Simulation summary

* AgAuGa$_{2}$S$_{4}$ (P222$_{1}$), periodic 2/2 multilayer: r2SCAN meta-GGA (remark: doubtful) directionally averaged hole effective mass (harmonic mean) 1.308 mₑ
* Sr$_{2}$CoGe (R3m): PBEsol+DMFT largest screened d-shell local moment in the paramagnetic phase 0.317 μB, largest equal-time local magnetic moment of any d shell 1.413 μB, mass enhancement factor 1.305
* Y2Co3RuSi2Ge2 (Pm), 2 + 2 superlattice: GGA-PBEsol mean interatomic distance between germanium and its 5 nearest neighbouring atoms 2.371 Å, mean interatomic distance between silicon and its 5 nearest neighbouring atoms 2.328 Å
* Na$_{2}$SrSeS (P3m1), periodic 1/1 multilayer: PET-OMat-S (machine-learned potential) bulk elastic modulus 33 GPa